DFT results

We ran PET-OMAD-S (machine-learned potential) on a neutral Si vacancy (next to 2 Pd and 4 Pt) in PtPdGeSi [Pm] (32-atom cell, from the pure elements) and found that its formation energy is 1.62 eV.
We ran DFT-LDA on a neutral Mg-site vacancy (V_{Mg}) (site 2 of 2) in trigonal MgZn2O3 [P3m1, no. 156] (36-site supercell, all Δμ = 0 relative to the elemental phases) (remark: doubtful: it includes the strain energy of another functional's geometry) and found that its formation energy is 9.24 eV.